At the MS1 level, Ta substituting for Sc in MgLaSc2Pd4 [R-3m] (1 in 8) shows a DOS near E$_{F}$ (about ±0.4 eV) of 0.622 states/eV per atom. At the r2SCAN meta-GGA level, MgCd3PdPtCu6 [R3m] shows a DOS near E$_{F}$ (about ±0.4 eV) of 0.283 states/eV per atom and a ΔH$_{mix}$ relative to Mg$_{4}$PdPtCu$_{6}$ (R-3m) and Cd$_{4}$PdPtCu$_{6}$ (R-3m) of -14.36 meV atom⁻¹. According to r2SCAN+rVV10, phosphorus substituting for selenium (P$_{Se}$) in TaPtSe$_{2}$Te$_{2}$ [P-3m1, trigonal] (substituted fraction x = 1/8) has a DOS near E$_{F}$ (about ±0.4 eV) of 0.363 states/eV per atom. At the DFT (PBEsol) level, Pt2AlIn2 [Cm] shows a DOS near E$_{F}$ (about ±0.4 eV) of 0.228 states/eV per atom and a ΔH$_{mix}$ relative to Pt$_{2}$In$_{3}$ (P-3m1) and Pt$_{2}$Al$_{3}$ (P-3m1) of 76.82 meV atom⁻¹. According to r2SCAN meta-GGA, a neutral Ca vacancy in Ca2MgGa3Al4 [P-4m2] (30-atom cell) has a DOS near E$_{F}$ (about ±0.4 eV) of 0.243 states/eV per atom. At the DFT-LDA level, Cr7Ge [Im-3m] (far pair) shows a DOS near E$_{F}$ (about ±0.4 eV) of 0.994 states/eV per atom, a spin polarization near E$_{F}$ of -9.62 %, a M$_{tot}$ per cell of 3.545 μ_B and a largest atomic spin magnetic moment of 0.741 μ_B. According to HSE06 hybrid DFT, ordered Sc$_{2}$S$_{0.5}$Se$_{2.5}$ [C2/m, monoclinic] (remark: doubtful: the average over energy may be far from the value at the Fermi level itself, and can even change the other way) has a DOS near E$_{F}$ (about ±0.4 eV) of 0.027 states/eV per atom. According to HSE06 hybrid DFT, Cl substituting for N (site 3 of 3) in Ti4Nb2CN5 [C2/m] (1 in 15) has a DOS near E$_{F}$ (about ±0.4 eV) of 0.293 states/eV per atom. At the HSE03 level, silver substituting for tantalum (Ag$_{Ta}$) in rock salt TaC [Fm-3m, cubic] (substituted fraction x = 1/27) shows a DOS near E$_{F}$ (about ±0.4 eV) of 0.243 states/eV per atom. According to r2SCAN meta-GGA, Nb3Au [Pm-3n] (remark: doubtful: the average over energy may be far from the value at the Fermi level itself, and can even change the other way) has a DOS near E$_{F}$ (about ±0.4 eV) of 1.141 states/eV per atom. At the DFT (PBEsol) level, a neutral Fe vacancy (site 4 of 4) in Fe15Ni [Pm-3m] (32-atom cell) shows a DOS near E$_{F}$ (about ±0.4 eV) of 1.055 states/eV per atom, a spin polarization near E$_{F}$ of 10.74 % and a largest atomic spin magnetic moment of 2.371 μ_B. At the HISS level, Pd substituting for Ni (next to 2 Au and 10 Ni) in Ni8Au [I4/mmm] (12.5% Pd) (remark: doubtful: the cell isn't fully relaxed) shows a DOS near E$_{F}$ (about ±0.4 eV) of 0.242 states/eV per atom, a spin polarization near E$_{F}$ of -17.53 %, a M$_{tot}$ per cell of 6.924 μ_B and a largest atomic spin magnetic moment of 1.026 μ_B. At the r2SCAN meta-GGA level, a neutral aluminum vacancy (V$_{Al}$) (next to 4 Al, 2 Ir and 6 Pt) in IrPt$_{2}$Al$_{3}$ [I4/mmm, tetragonal] (24-atom simulation cell) shows a DOS near E$_{F}$ (about ±0.4 eV) of 0.209 states/eV per atom. At the r2SCAN meta-GGA level, Ti$_{3}$Pt$_{2}$NiAl$_{3}$ [P-62m, hexagonal] shows a DOS near E$_{F}$ (about ±0.4 eV) of 0.584 states/eV per atom. At the HSE06 hybrid DFT level, cadmium substituting for indium (Cd$_{In}$) (8-fold site) in Ca$_{3}$Zn$_{8}$In$_{3}$ [C2/m, monoclinic] (substituted fraction x = 1/6) shows a DOS near E$_{F}$ (about ±0.4 eV) of 0.320 states/eV per atom. According to HSE06 hybrid DFT, a neutral Sc-on-Cu antisite in ScPdCu [Cmcm] (36-atom cell) has a DOS near E$_{F}$ (about ±0.4 eV) of 0.485 states/eV per atom. At the DFT-LDA level, a neutral titanium-on-scandium antisite (Ti$_{Sc}$) in ScTi$_{2}$VO$_{6}$ [R3, rhombohedral] (40-atom simulation cell) (remark: doubtful) shows a DOS near E$_{F}$ (about ±0.4 eV) of 0.451 states/eV per atom, a spin polarization near E$_{F}$ of -14.54 %, a M$_{tot}$ per cell of 6.944 μ_B and a largest atomic spin magnetic moment of 2.312 μ_B. At the mBEEF level, Pt substituting for Ir (site 1 of 2) in Ti2MnIr2NiAl2 [P-4m2] (1 in 8) shows a DOS near E$_{F}$ (about ±0.4 eV) of 0.361 states/eV per atom. At the rMS-RPBEl level, carbon substituting for nitrogen (C$_{N}$) in V$_{3}$PtN [Pm-3m, cubic] (substituted fraction x = 1/7) shows a DOS near E$_{F}$ (about ±0.4 eV) of 0.890 states/eV per atom. At the HSE06 hybrid DFT level, NbVC [P3m1, trigonal] shows a DOS near E$_{F}$ (about ±0.4 eV) of 0.335 states/eV per atom. According to DFT (PBEsol), a neutral iridium vacancy (V$_{Ir}$) in BaIr$_{2}$BP [I4mm, tetragonal] (25-atom simulation cell) has a DOS near E$_{F}$ (about ±0.4 eV) of 0.365 states/eV per atom. According to rev-vdW-DF2, a neutral In interstitial in MgLa2InN [P4/mmm] (30-atom cell) has a DOS near E$_{F}$ (about ±0.4 eV) of 0.461 states/eV per atom. According to r2SCAN meta-GGA, Ba$_{5}$Ga$_{2}$Bi$_{5}$ [C2/m, monoclinic] has a DOS near E$_{F}$ (about ±0.4 eV) of 0.383 states/eV per atom. According to SG4, lead substituting for germanium (Pb$_{Ge}$) (site 3 of 3) in ordered SrSi$_{0.25}$Ge$_{0.75}$ [Pmm2, orthorhombic] (substituted fraction x = 1/12) has a DOS near E$_{F}$ (about ±0.4 eV) of 0.433 states/eV per atom.